DFT results

With DFT-r2SCAN, we obtain for Si-for-Ir substitution at the CSL interface of IrAl(110) and WC-type TaN(0001) (Ta-terminated) (Γ = 1/1.14 atoms/nm², 9:16 interface supercell, twisted by 5.9°, TaN lattice strained -0.4% and -4.2%) (remark: this method missed its lab check; an idealized interface, with no sites tried inside the TaN; the host has moments that may be an artifact; the conductor would break within itself first) a change in Griffith work of interfacial separation per solute atom (Rice-Wang, negative if embrittling), solute on the TaN fracture surface of -1.01 eV and an areal change in work of separation caused by the solute (negative if embrittling), solute on the TaN fracture surface of -0.14 J m-2. With RPBE, we obtain for S at the Cu(111)/W(110) coincidence interface (one solute atom per 1.11 nm², with W strained -0.3% and -2.3% to fit a 10:8 surface-cell match at 5.3° rotation) (remark: the same calculation in r2SCAN missed its lab check; an idealized interface, with no sites tried inside the W; the conductor would break within itself first) a solute-induced change in the work of separation per solute atom in the Rice-Wang model, solute on the W side after fracture (negative = embrittling) of -3.12 eV. With DFT-PBEsol, we obtain for W-for-Ru substitution at the CSL interface of RuAl(110) and WC-type TaN(0001) (Ta-terminated) (Γ = 1/1.51 atoms/nm², 6:10 interface supercell, twisted by 24.7°, TaN lattice strained 1.6% and -0.5%) (remark: the same calculation in r2SCAN missed its lab check; an idealized interface, with no sites tried inside the TaN; the conductor would break within itself first) a change in Griffith work of interfacial separation per solute atom (Rice-Wang, negative if embrittling), solute on the TaN fracture surface of 1.18 eV. Calculations on Mo at the Cu(111)/N-terminated wurtzite AlN(000-1) coincidence interface (Γ = 1/0.72 atoms/nm², 13:9 interface supercell, twisted by 13.9°, AlN lattice strained -2.2% and -2.2%) with DFT-PBEsol (remark: the same calculation in r2SCAN missed its lab check; an idealized interface, with no sites tried inside the AlN; the cell's two interfaces act on each other across the thin layer; the fracture surfaces are metastable; the conductor would break within itself first) yield a solute-induced change in the work of separation per solute atom in the Rice-Wang model, solute on the Cu side after fracture (negative = embrittling) of 0.32 eV. With DFT-PBEsol, we obtain for Pb at the coincidence interface of Cu(111) with β-Si3N4(0001) (one solute atom per 0.50 nm², matched at 9:1 surface cells, rotated by 0°, Si3N4 strained by -0.3% and -0.3%) (remark: the same calculation in r2SCAN missed its lab check; an idealized interface, with no sites tried inside the Si3N4; the conductor would break within itself first; the fracture surfaces are metastable; includes a transfer of charge that parted faces wouldn't have) a change in Griffith work of interfacial separation per solute atom (Rice-Wang, negative if embrittling), solute on the Si3N4 fracture surface of -1.46 eV. With RPBE, we obtain for bcc W Σ5 (310)[001] symmetrical tilt grain boundary with P impurity (one solute per 0.79 nm² of boundary area) (remark: only its sign in r2SCAN was checked against measurements) a change in ideal work of separation per segregant atom, Rice-Wang thermodynamic model, segregant at its most favourable site on either fracture surface (negative if embrittling) of -1.71 eV. With DFT-PBEsol, we obtain for Mn-for-Si substitution at the coherent TiSi2(C54)(001)/O-terminated SiO2(α-quartz)(0001) interface (one solute atom per 0.59 nm², matched at 1:1 surface cells, rotated by 0.1°, SiO2 strained by -2.9% and -3.4%, with a the shortest axis and c the longest) (remark: the same calculation in r2SCAN missed its lab check; an idealized interface, with no sites tried inside the SiO2; may depend strongly on the coverage; the conductor would break within itself first; the fracture surfaces are metastable; the bare oxygen-rich face may have a lower form) a change in Griffith work of interfacial separation per solute atom (Rice-Wang, negative if embrittling), solute on the TiSi2 fracture surface of -0.53 eV. Calculations on sulfur segregated at the Ru(0001)∥Si-terminated 3C-SiC(111) coincidence interface (Γ = 1/0.76 atoms/nm², 4:3 interface supercell, twisted by 30°, SiC lattice strained 1.4% and 1.4%) with DFT-PBEsol (remark: the same calculation in r2SCAN missed its lab check; an idealized interface, with no sites tried inside the SiC) yield a solute-induced change in the work of separation per solute atom in the Rice-Wang model, solute on the Ru side after fracture (negative = embrittling) of -3.54 eV. With DFT-PBEsol, we obtain for S at the Σ11 (113)[1-10] symmetric tilt grain boundary in fcc Ag (one solute atom per 0.70 nm²) (remark: only its sign in r2SCAN was checked against measurements) a free-surface minus interface segregation energy per solute atom (Rice-Wang, negative = embrittling), with the solute at its as-cleaved surface site of -1.01 eV. With DFT-PBEsol, we obtain for Re at the Σ5 symmetric tilt grain boundary on the (210) plane with [001] tilt axis in fcc Cu (one solute per 0.86 nm² of boundary area) (remark: only its sign in r2SCAN was checked against measurements) a free-surface minus interface segregation energy per solute atom (Rice-Wang, negative = embrittling), with the solute at its as-cleaved surface site of 1.79 eV. Calculations on interstitial F at the coincidence interface of B20 CoSi(001) with Ru(0001) (one solute atom per 0.96 nm², matched at 5:15 surface cells, rotated by 11.6°, Ru strained by 2.5% and -1.4%) with RPBE (remark: the same calculation in r2SCAN missed its lab check; an idealized interface, with no sites tried inside the Ru; the interface was relaxed in a higher electronic state; the host has moments that may be an artifact; the conductor would break within itself first) yield a change in Griffith work of interfacial separation per solute atom (Rice-Wang, negative if embrittling), solute on the CoSi fracture surface of -4.00 eV. With DFT-r2SCAN, we obtain for Sn_Cu at the (112)[1-10] symmetric tilt grain boundary in θ-CuAl2 (one solute per 0.83 nm² of boundary area) (remark: not checked against measurements; the fracture surfaces are metastable) a change in ideal work of separation per segregant atom, Rice-Wang thermodynamic model, segregant at its most favourable site on either fracture surface (negative if embrittling) of -2.17 eV, a W_sep(segregated) − W_sep(clean), solute at the lowest-energy site on either fracture surface of -0.42 J m-2 and a free-surface segregation energy ΔE_seg^FS in CuAl2, relative to the solute on a substitutional bulk site, for the most stable site on either fracture surface (negative = segregation favored) of -2.61 eV.